First-principles data

With r²SCAN molecular dynamics, we obtain for the recoil ejection of SiH3 from the surface of H-terminated Si(100)-(2×1) (one H per dimer atom) after addition of 5.1 HCl per nm² (kick along the outward normal to the group SiH3 as a whole, which has 1 Si-Si bond to the surface and whose Si lies 2.39 Å below the highest atom, 1.18 nm² cell at 0 K, one trajectory after a recoil of 4.047 eV) an out-of-plane translational kinetic energy of the SiH3 group at time 195.81 fs of 0.19 eV, an out-of-plane translational kinetic energy of the SiH3 group at time 241.3 fs of 0.23 eV and an out-of-plane translational kinetic energy of the SiH3 group at time 280.9 fs of 0.26 eV.